With DFT-HSE06, we obtain for a (010)-oriented surface of VCr₅ (Cmmm) (12.0 Å film) an E_vac − EF of 4.88 eV.

Calculations on a (112̄0)-oriented surface of CoPt₂Cu (R3̄m) (13.4 Å film) with DFT-r2SCAN yield a mean nearest-neighbour (NN) spacing of 2.579 Å, a film thickness (nucleus to nucleus) of 12.07 Å and a smallest interatomic separation of 2.443 Å.

Calculations on TaRhCoZn (F4̄3m) with DFT-HSE06 yield a calculated bandgap of 0.00 eV.

With DFT-r2SCAN, we obtain for Sr2MgZn (R3m) a formation energy of -0.06 eV per atom.

Calculations on neutral Te on the Ni site in NiTeO₂ (R3̄m) (32-atom cell) with r2SCAN+rVV10 yield a mean density of states in a window of roughly ±0.4 eV centred on EF of 0.172 states/eV per atom, a degree of spin polarisation around EF of 3.34 % and a max. atomic spin moment ms of 1.650 μ_B.

With DFT-PBEsol, we obtain for Pd8Te7Cl (Cm) (close pair) (remark: doubtful) a pair binding energy (negative = bound) of -0.134 eV.

Calculations on a (110)-oriented surface of Hf₄PdCu (P4/mmm) (11.2 Å film) with N12 (remark: doubtful: it includes the strain energy of another functional's geometry) yield a specific surface energy of 2.07 J/m^2.

With PET-OMat-S (machine-learned potential), we obtain for Co₃PtNi₂ (I4₁/amd) a Hill-averaged shear modulus GH of 93.77 GPa, an aggregate Young's modulus Y (VRH) of 237.3 GPa, an elastic modulus C11 of 242.3 GPa, an elastic modulus C12 of 121.1 GPa, an elastic modulus C13 of 135.7 GPa and an elastic modulus C33 of 247.4 GPa.